{"formula": "Mo2ReSSe5", "sg": "Cm", "xc": "r2SCAN+D3(BJ)", "N(E) within ~0.2 eV of EF [states/eV per atom]": 0.512}
{"formula": "full-Heusler TiNi2In", "xc": "DFT-PBEsol", "N(E) within ~0.2 eV of EF [states/eV per atom]": 0.865, "Fermi-surface average of vF [10⁵ m/s]": 2.919, "Drude plasma energy ħω_p averaged over directions [eV]": 3.763, "direction-averaged ρλ [10⁻¹⁶ Ω m²]": 10.41}
{"formula": "ordered W0.5Mo0.5N", "sg": "P3m1", "xc": "HISS+SOC", "N(E) within ~0.2 eV of EF [states/eV per atom]": 0.409, "Fermi-surface average of vF [10⁵ m/s]": 3.936}
{"formula": "V3Ir5", "sg": "Amm2", "xc": "hybrid DFT (HSE06)", "N(E) within ~0.2 eV of EF [states/eV per atom]": 0.520}
{"formula": "Sc2PdGa3", "sg": "P3m1", "xc": "r2SCAN+SOC", "N(E) within ~0.2 eV of EF [states/eV per atom]": 0.528}
{"formula": "Mg2La2Ag3AuGa2", "sg": "C2", "xc": "DFT (r2SCAN)", "N(E) within ~0.2 eV of EF [states/eV per atom]": 0.632}
{"formula": "NbRu2Pt", "sg": "P4/mmm", "case": "+3.38% shear strain between [100] and [001]", "xc": "MS-PBEl", "N(E) within ~0.2 eV of EF [states/eV per atom]": 0.681, "Fermi-surface average of vF [10⁵ m/s]": 4.833, "strain energy [meV atom⁻¹]": 12.15, "shear component of the stress tensor [GPa]": 7.900}
{"formula": "In3AlN3Sb", "sg": "P3m1", "case": "on the lattice of In3AlN3As", "xc": "HISS", "N(E) within ~0.2 eV of EF [states/eV per atom]": 0.122}
{"formula": "HfWS2Te2", "sg": "P3m1", "xc": "rVV10", "N(E) within ~0.2 eV of EF [states/eV per atom]": 0.301}
{"formula": "ordered Nb0.5Ta1.5Si", "sg": "Fmm2", "case": "on the lattice of HfTa3Si2", "xc": "DFT-PBEsol", "N(E) within ~0.2 eV of EF [states/eV per atom]": 0.599, "direction-averaged ρλ [10⁻¹⁶ Ω m²]": 18.57}
{"formula": "ZrMoSe3Te", "sg": "P3m1", "xc": "DFT (LDA)", "N(E) within ~0.2 eV of EF [states/eV per atom]": 0.353}
{"formula": "LaPd2Si", "sg": "R-3m", "xc": "hybrid DFT (HSE06)", "N(E) within ~0.2 eV of EF [states/eV per atom]": 0.398, "Fermi-surface average of vF [10⁵ m/s]": 7.072, "shear modulus (VRH average) [GPa]": 23.53, "Young's modulus (Voigt–Reuss–Hill average) [GPa]": 65.59, "second-order elastic constant C11 [GPa]": 158.9, "second-order elastic constant C12 [GPa]": 85.19}
{"formula": "RuRhCdSn", "sg": "F-43m", "xc": "HISS", "N(E) within ~0.2 eV of EF [states/eV per atom]": 0.229, "Fermi-surface average of vF [10⁵ m/s]": 9.973, "shear modulus (VRH average) [GPa]": 96.55, "Young's modulus (Voigt–Reuss–Hill average) [GPa]": 248.9, "second-order elastic constant C11 [GPa]": 306.2, "second-order elastic constant C12 [GPa]": 141.8}
{"formula": "Nb5Ru", "sg": "P4/mmm", "xc": "hybrid DFT (HSE06)", "N(E) within ~0.2 eV of EF [states/eV per atom]": 0.671}
{"formula": "La2RhGa", "sg": "P4/mmm", "xc": "WC", "N(E) within ~0.2 eV of EF [states/eV per atom]": 0.806, "Fermi-surface average of vF [10⁵ m/s]": 4.055}
{"formula": "TaPt2SSe5", "sg": "P3m1", "case": "at 2 GPa", "xc": "OFR2", "N(E) within ~0.2 eV of EF [states/eV per atom]": 0.292}
{"formula": "Mo4SiCN2", "sg": "Pmm2", "xc": "rMS-RPBEl", "N(E) within ~0.2 eV of EF [states/eV per atom]": 0.412}
{"formula": "WRu4Al3", "sg": "I4/mmm", "case": "-1.5% uniaxial strain along [100]", "xc": "hybrid DFT (HSE06)", "N(E) within ~0.2 eV of EF [states/eV per atom]": 0.201, "uniaxial stress (tension positive) [GPa]": -5.846}
{"formula": "MoCu2Al", "sg": "P4/mmm", "xc": "DFT (r2SCAN)", "N(E) within ~0.2 eV of EF [states/eV per atom]": 0.486, "Fermi-surface average of vF [10⁵ m/s]": 3.754, "Drude plasma energy ħω_p averaged over directions [eV]": 4.088, "unscreened plasma energy in the basal plane [eV]": 4.124, "intraband plasma frequency ωp (E ∥ c) [eV]": 4.016, "direction-averaged ρλ [10⁻¹⁶ Ω m²]": 13.12}
{"formula": "Sn2CSi", "sg": "C2", "xc": "DFT-PBEsol", "N(E) within ~0.2 eV of EF [states/eV per atom]": 0.288}
{"formula": "TiNiIrSn", "sg": "I-4m2", "xc": "DFT-PBEsol", "remark": "doubtful: the average over energy may be far from the value at the Fermi level itself, and can even change the other way", "N(E) within ~0.2 eV of EF [states/eV per atom]": 0.600, "Fermi-surface average of vF [10⁵ m/s]": 1.561, "spin polarization ratio near the Fermi energy [%]": 5.70}
{"formula": "CuPtB2", "sg": "I-4m2", "case": "at 4.5 GPa", "xc": "vdW-DF-cx", "N(E) within ~0.2 eV of EF [states/eV per atom]": 0.265, "Fermi-surface average of vF [10⁵ m/s]": 7.872}
{"formula": "Cu2HgSnSe2Te2", "sg": "Fmm2", "case": "-0.5% uniaxial strain along [010]", "xc": "DFT (r2SCAN)", "N(E) within ~0.2 eV of EF [states/eV per atom]": 0.080, "strain energy [meV atom⁻¹]": 0.109, "uniaxial stress (tension positive) [GPa]": -0.279}
{"formula": "ZrSi2CGe2", "sg": "Imm2", "case": "-3% biaxial strain in the (100) plane", "xc": "DFT-PBEsol", "N(E) within ~0.2 eV of EF [states/eV per atom]": 0.335, "average in-plane normal stress (+ tensile, − compressive) [GPa]": -5.409}